When an O atom (bonded to C, and to Si of the surface) of intact adsorbed CF3COOH on dehydrated amorphous SiO2 with strained, exposed Si sites and 1.4 free OH/nm² (at a coverage of 0.69/nm²) is calculated with r²SCAN ΔSCF on r²SCAN+rVV10 geometries (remark: its lab check passed, but had no case like this; one small patch, and a learned potential made the glass; the surface is metastable, as it has a lower form; at best metastable, as a reacted form is lower), the core-level O 1s binding energy (from the vacuum level of the adsorbate-free surface, calibrated to one measured line) is 540.49 eV, the core-level O 1s binding-energy shift (relative to the substrate's own line) is 2.32 eV, the initial-state part of the O 1s shift (relative to the substrate's own line) is 2.34 eV and the final-state (screening) part of the O 1s shift (relative to the substrate's own line) is -0.02 eV.